DFT results

r2SCAN gives Sc2Zn2Sn in P4/mbm a mean Bader basin volume (Sc) of 12.7 Å³, a mean Bader basin volume (Zn) of 21.2 Å³ and a mean Bader basin volume (Sn) of 29.7 Å³.
r2SCAN+rVV10 predicts that SrAl4Te7 in Pmn21 has a mean Bader basin volume (Sr) of 25.4 Å³, a mean Bader basin volume (Al) of 8.4 Å³ and a mean Bader basin volume (Te) of 49.7 Å³.
r2SCAN predicts that ErRh3B in Pm-3m has a mean Bader basin volume (Er) of 13.7 Å³, a mean Bader basin volume (Rh) of 17.2 Å³ and a mean Bader basin volume (B) of 6.4 Å³.
r2SCAN predicts that Y4PtGa3 in Pmm2 has a mean Bader basin volume (Y) of 17.2 Å³, a mean Bader basin volume (Pt) of 33.0 Å³ and a mean Bader basin volume (Ga) of 28.5 Å³.
r2SCAN+rVV10 gives RaSrMgP2 in Cmc21 a mean Bader basin volume (Ra) of 34.5 Å³, a mean Bader basin volume (Sr) of 19.5 Å³, a mean Bader basin volume (Mg) of 7.2 Å³ and a mean Bader basin volume (P) of 42.4 Å³.
r2SCAN gives BaCa4Au4 in P42/n a mean Bader basin volume (Ba) of 35.5 Å³, a mean Bader basin volume (Ca) of 16.5 Å³ and a mean Bader basin volume (Au) of 45.7 Å³.
r2SCAN gives Ag2Sc2US6 in C2/m a mean Bader basin volume (Ag) of 21.2 Å³, a mean Bader basin volume (Sc) of 10.2 Å³, a mean Bader basin volume (U) of 18.9 Å³ and a mean Bader basin volume (S) of 28.4 Å³.
r2SCAN predicts that SrTa2N4 in Cmcm has a mean Bader basin volume (Sr) of 14.7 Å³, a mean Bader basin volume (Ta) of 10.1 Å³ and a mean Bader basin volume (N) of 13.2 Å³.
r2SCAN+rVV10 predicts that C7H10N6O8 in C2/c has a mean Bader basin volume (C) of 4.5 Å³, a mean Bader basin volume (H) of 2.1 Å³, a mean Bader basin volume (O) of 15.8 Å³ and a mean Bader basin volume (N) of 15.0 Å³.
r2SCAN predicts that CsH2PO3 (cesium dihydrogen phosphite) in P21/c has a mean Bader basin volume (Cs) of 36.9 Å³, a mean Bader basin volume (H) of 6.5 Å³, a mean Bader basin volume (P) of 3.9 Å³ and a mean Bader basin volume (O) of 19.3 Å³.
r2SCAN predicts that Sc2Zn3Al in P63/mmc has a mean Bader basin volume (Sc) of 12.5 Å³, a mean Bader basin volume (Zn) of 20.0 Å³ and a mean Bader basin volume (Al) of 15.9 Å³.
r2SCAN predicts that Ag3ZnGa3 in P63/m has a mean Bader basin volume (Ag) of 17.9 Å³, a mean Bader basin volume (Zn) of 14.3 Å³ and a mean Bader basin volume (Ga) of 16.4 Å³.
r2SCAN predicts that BaVN3 in P21/m has a mean Bader basin volume (Ba) of 24.2 Å³, a mean Bader basin volume (V) of 8.5 Å³ and a mean Bader basin volume (N) of 14.4 Å³.
r2SCAN gives Sc5AuGa2 in I4/mcm a mean Bader basin volume (Sc) of 13.6 Å³, a mean Bader basin volume (Au) of 41.7 Å³ and a mean Bader basin volume (Ga) of 28.7 Å³.
r2SCAN+rVV10 gives K2RuONBr5 in Pnma a mean Bader basin volume (K) of 22.4 Å³, a mean Bader basin volume (Ru) of 13.6 Å³, a mean Bader basin volume (O) of 14.6 Å³, a mean Bader basin volume (N) of 10.9 Å³ and a mean Bader basin volume (Br) of 36.1 Å³.
r2SCAN gives YCoIn4 in Cmcm a mean Bader basin volume (Y) of 17.8 Å³, a mean Bader basin volume (Co) of 16.5 Å³ and a mean Bader basin volume (In) of 24.2 Å³.